According to r²SCAN, Zr2Ni4AlSi3 [P-4m2] has a heat of formation of -0.8 eV/atom.
According to r²SCAN, Sr2PdTiO6 [Fm-3m] has a heat of formation of -2.5 eV/atom.
According to r²SCAN, Ni5AlAs [P4/mmm] has a heat of formation of -0.4 eV/atom.
According to r²SCAN, LaMg4Ag [Pmma] has a heat of formation of -0.2 eV/atom.
At the r2SCAN+U+rVV10 level, BaPb2MnBr8 [P2/m] shows a heat of formation of -1.4 eV/atom.
According to r2SCAN+rVV10, CsIrTe2 [R3m] has a heat of formation of -0.6 eV/atom.
At the r²SCAN level, Ag6AuZn5 [Immm] shows a heat of formation of 0.0 eV/atom.
According to r2SCAN+rVV10, K2MgBr2Cl2 [I4/mmm] has a heat of formation of -2.1 eV/atom.
At the r2SCAN+U level, Sr4CrRe2O12 [R-3m] shows a heat of formation of -2.7 eV/atom.
At the r²SCAN level, Sr2CaPdPt6B2 [R-3m] shows a heat of formation of -0.9 eV/atom.
According to r²SCAN, Pd2InSn [Pmmn] has a heat of formation of -0.5 eV/atom.
According to r²SCAN, MgFe2 [P63/mmc] has a heat of formation of 0.1 eV/atom.
At the r2SCAN+rVV10 level, SmOI [P4/nmm] shows a heat of formation of -3.0 eV/atom.
At the r2SCAN+rVV10 level, RaMnBi2 [I4/mmm] shows a heat of formation of -0.6 eV/atom.
At the r2SCAN+rVV10 level, Sr5N2S2 [C2/m] shows a heat of formation of -1.4 eV/atom.
According to r²SCAN, Ni5Ga3Ge2 [Cmcm] has a heat of formation of -0.3 eV/atom.
According to r²SCAN, GdTc4Ge2 [Cmmm] has a heat of formation of -0.4 eV/atom.
According to r²SCAN, YSc3(BO3)4 [P-1] has a heat of formation of -3.3 eV/atom.
According to r²SCAN, Zr2TiNiPd3As4 [Pm] has a heat of formation of -0.9 eV/atom.
According to r2SCAN+U, CdCo2F6 [P-31m] has a heat of formation of -2.4 eV/atom.
According to r²SCAN, Na2SnF4 [C2/c] has a heat of formation of -2.7 eV/atom.
At the r2SCAN+rVV10 level, Cs2SbHCl6 [Cm] shows a heat of formation of -1.6 eV/atom.
At the r²SCAN level, LiCu2Si [Fm-3m] shows a heat of formation of -0.2 eV/atom.
At the r²SCAN level, LaAlGe [P-6m2] shows a heat of formation of -0.8 eV/atom.
According to r²SCAN, Cs2Pd4U6S17 [P4/mnc] has a heat of formation of -1.5 eV/atom.
According to r²SCAN, TiPd9Te2 [P4/mmm] has a heat of formation of -0.3 eV/atom.
At the r²SCAN level, Nd2Zn17 [R-3m] shows a heat of formation of -0.3 eV/atom.
At the r2SCAN+rVV10 level, Ni2GaTe3 [P-3m1] shows a heat of formation of -0.2 eV/atom.
According to r²SCAN, Ru2GaAl [P4/mmm] has a heat of formation of -0.5 eV/atom.
According to r2SCAN+rVV10, KCaI2Br [P21/m] has a heat of formation of -1.9 eV/atom.
At the r²SCAN level, Hf2PtP2 [P63/mmc] shows a heat of formation of -1.2 eV/atom.
According to r2SCAN+U+rVV10, CuNpCl5 [C2/c] has a heat of formation of -1.7 eV/atom.